| compound | space group | method | me* [m_0] |
|---|---|---|---|
| Bi4As2S3 | P-3m1 | mTASK | 0.15 |
| SrPb2As2 | P-3m1 | EV93 | 0.30 |